1. Zn4SbAsI2 (I-4): DFT-HSE06 volume 29.9 A^3/atom
2. K3AsS4 (Pnma): DFT-HSE06 volume 29.3 A^3/atom